Gd$_4$O$_4$SeS [No. 12] by mBEEF => average volume per atom 17.6 A^3/atom